Simulation summary

hybrid DFT (HSE06) gives LaO(OH) (space group P2_1/m, no. 11) a calculated direct gap E_g^dir of 5.63 eV.